Calculated properties

crystal & symmetry & system & theory & remark & result \\
\hline
O vacancy at the 180° domain wall on (100) in polar orthorhombic (Pca2₁) HfO$_{2}$ & - & with the tetragonal pattern reversed and the polar layers in register, charge +2, defect at (0.25, 0.75, 0.25) of the non-polar parent's cell, 3-fold O site, one defect per 51 Å² of wall, wall moving with oxygen crossing the cation plane & PBEsol on r²SCAN+rVV10 geometries & not checked against measurements & total barrier to moving the same area of domain wall with no defect present 0.103 eV \\
CuAu-ordered GaAlAs2 & P-4m2 & F on As's site, an ordered alloy & HSE & - & highest stable defect charge state 2 e; lowest stable charge state -2 e \\
methylated amorphous SiO2 (a model of SiOCH), with 2.8 Si-CH3 and 1.4 OH per nm² & - & reaction O-H* + MoCl5 → O-MoCl4* + HCl, 1.45 nm² cell, gas at 10 Pa & transition-state theory on HSE06-D3(BJ)//r²SCAN+rVV10 & not checked against measurements; one patch of a glass that a learned potential made; the slab may have a lower form & Arrhenius desorption energy E$_{des}$ of the gaseous product, T = 250 °C 0.24 eV; lg(k$_{des}$/s⁻¹) for gaseous product desorption, T = 250 °C 11.7 \\
Si-Ge bond rupture by the HF$_{2}$⁻ anion in aqueous media for the native-oxide-capped SiGe cluster model Si(OSiH$_{3}$)$_{2}$(GeH$_{3}$)-GeH$_{3}$ & - & 3 additional explicit water molecules, 1 M etchant, associative mechanism & B3LYP-D4/C-PCM & this method missed its lab check; ωB97M-V's barriers for Ge and SiGe are far above those from measured etch rates & ΔG(lower → upper point) at T = 25 °C using the barrier-determining pair from ωB97M-V 65.9 kJ/mol \\
electron-induced cleavage of a free Ge(GeH$_{3}$)Cl$_{3}$ molecule into neutral GeCl$_{3}$, the GeH$_{3}$⁺ fragment ion and 2 outgoing electrons & - & - & ωB97M-V//ωB97X-D3(BJ) & not checked against measurements & thermodynamic threshold (T = 0 K) 10.72 eV \\
reaction CH$_{3}$OH* + O* → CH$_{3}$O* + OH* on Ru(0001) precovered with 11.8 O per nm² & - & 1.02 nm² surface supercell & RPBE//rev-vdW-DF2 & - & barrier height from the separately adsorbed reactants 0.66 eV; reverse reaction barrier with respect to separately adsorbed products 0.58 eV; E$_{TS}$(covered) − E$_{TS}$(clean), both relative to the gas phase 1.44 eV \\
amorphous In-Ga-O with In:Ga = 1:1 & - & In atom (neighbours O at 2.14, 2.16, 2.22, 2.22 and 2.32 Å; H at 1.87 Å; nearest metal In at 3.17 Å; 1.87 Å from the defect) at interstitial H (charge -1; as H on metal; nearest metals In at 1.9 Å, In at 2.3 Å, In at 2.7 Å, In at 3.2 Å and Ga at 3.4 Å) & r²SCAN ΔSCF & not checked against measurements; a learned potential made the glass; usually not the lowest form at this charge; without the cell's charged background, about 0.2 eV higher per unit of positive charge & In 3d BE shift vs. mean In BE of the defect-free film -0.03 eV \\
a regular Si-N bond near the interface of Si2N2O on Si(001) & - & 2.2 Å into the amorphous Si2N2O from interface 1, total charge 0, reaction: Si-N + HF → Si-F + H-N & RPBE & one path at one site in one model; the bonds that change differ from those named; may include a change elsewhere in the stack; more than one step, with one saddle converged; not checked against measurements & TS energy referenced to the separated reactants, neutral site and gas-phase HF 2.07 eV \\